DFT results

| compound | system | functional | remark | segregation energy from a substitutional site in bulk CoSi2 (negative if bound) [eV] |
|---|---|---|---|---|
| substitutional Al on the Si site at the Si-terminated CoSi2(111)/N-terminated WC-type TaN(0001) coincidence interface | solute in place of Si, 0.6 Å away from the interface plane, areal density one solute per 0.86 nm², 7:12 cell matching, rotation angle 10.9°, TaN in-plane strains of -2.2% and -2.2% | r²SCAN | not checked against measurements; an idealized interface, with no sites tried inside the TaN; a lower structure may exist; the clean interface may be only metastable | -0.87 |